Calculations on a (110) film of PdNi4 (about 9 Å thick ({100} on the underlying cubic axes), with Au for the outermost Pd) with DFT-PBEsol yield an electronic density of states near the Fermi level (within about 0.2 eV) of 1.621 states/eV per atom, a spin polarisation in the vicinity of the Fermi level of -80.61 % and a max. atomic spin moment ms of 0.765 Bohr magnetons. Calculations on the (001) surface of MnGaSi (I4/mmm) (9.2 Å film) with DFT-PBEsol yield an electronic density of states near the Fermi level (within about 0.2 eV) of 0.529 states/eV per atom.